First-principles data

Crystal  Theory  Shortest distance to an Zr atom at the transition state of the lowest-barrier hop [Å]  z_TS − z_top(clean) for the lowest-barrier hop [Å]  Size of the adatom's Hirshfeld spin moment at the activated state of the easiest hop [μ_B]
hydrogen adatom on zirconium (0001)  DFT-PBEsol  2.04  1.25  0.00